Calculated properties

the gas-phase dissociative electron attachment e⁻ + BMeF2 → BF2 + CH3⁻ / ωB97M-V//ωB97X-D3(BJ) (remark: not checked against measurements) / thermodynamic threshold energy at 0 K 4.71 eV
gallium(III) nitride (GaN), complex of arsenic at the nitrogen position and a gallium interstitial, charge +3, atom: As with 5 Ga at 2.29 to 2.46 Å, part of the defect / r²SCAN / QTAIM atomic charge of As in the ground state -0.93 e
pristine anatase TiO₂(101), ordered monolayer of the sulfonic acid C12H26O3S (R-SO3H → RSO3* + H*, R = dodecyl, H* on a surface anion), coverage 3.45 molecules nm⁻², 2 per surface cell / rev-vdW-DF2 (remark: this kind of calculation missed its lab check; such tilts were far too large) / average tail tilt angle from the surface normal 51.5 degrees
C (space group Fd-3m), O on C's site, charge -2 / HSE06 (remark: from a small supercell, whose images affect the defect strongly) / oxygen–carbon distance for the 2 closest carbon neighbors 1.36 Å / radial force constant kr between O and each of its 2 nearest C neighbours 25.8 eV/Å² / d(O–C) for the 3rd–4th nearest C atoms 2.11 Å / O–C bond-stretching force constant k (3rd–4th closest C atoms) 11.4 eV/Å²